monoclinic In5PAs2Sb2 (space group C2/m, No. 12)
functional: DFT-PBEsol
lattice constant a: 13.56 Å
lattice constant b: 3.990 Å
lattice constant c: 10.42 Å
density: 6.895 g/cm³
mean distance to the nearest neighbour: 2.806 Å
β of the conventional cell: 121.5 °

HgCdSe2 (space group Pmc21)
functional: OFR2
volume: 29 Å³ per atom

cubic VFeCoZn (space group F-43m, No. 216)
functional: SevenNet-l3i5 (machine-learned potential)
longitudinal speed of sound in a polycrystal: 5.892 km/s
transverse speed of sound in a polycrystal: 2.053 km/s
elastic Debye temperature: 306.0 K

tetragonal V4Cr (space group I4/m, No. 87)
functional: DFT-PBEsol
volume: 13 Å³ per atom

tetragonal Co2TiSi2 (space group I4/mmm, No. 139)
functional: DFT-HSE06
elastic constant C33: 381.0 GPa
elastic constant C44: 97.70 GPa
Poisson's ratio (Hill average): 0.274
longitudinal speed of sound in a polycrystal: 7.676 km/s
transverse speed of sound in a polycrystal: 4.283 km/s
elastic Debye temperature: 614.0 K

MoCo3 (space group Pm-3m)
functional: PBEsol+DMFT
largest lasting moment of a d shell in the paramagnet: 0.229 μB
largest instantaneous moment of a d shell: 1.762 μB
mass enhancement of the quasiparticles: 1.538

rhombohedral In2Ga3Al2P7 (space group R3m, No. 160)
functional: HISS
calculated band gap: 2.1 eV

KReCl6 (space group R-3)
functional: MS-B86bl
density of states within about 0.2 eV of the Fermi level: 0.581 states/eV per atom
spin polarisation near the Fermi level: 100 %
largest spin moment on one atom: 1.637 μB